DFT results

interstitial H near the interface of amorphous Al2O3 on SnO(001), 5.3 Å into the SnO from interface 2, bonded to 1 O at charge +1, bonded to 2 Sn at charge -1; HISS (remark: one site in one model; shallow levels aren't counted); stable charge across the gap of SnO 1 e